Computed values

Crystal & Space group & Case & Method & Result \\
\hline
tetragonal Nb$_{4}$Ni$_{4}$SiGe$_{3}$ & I4mm, tetragonal & - & r²SCAN & cell volume per atom 14.1 Å³/atom \\
zinc-blende BP & F-43m & +2% uniaxial strain along [110], other dimensions held & r²SCAN & ⟨d$_{NN}$⟩ 1.966 Å; minimum distance from P to its nearest neighbors 1.966 Å; longest P bond length in the first coordination shell 1.985 Å \\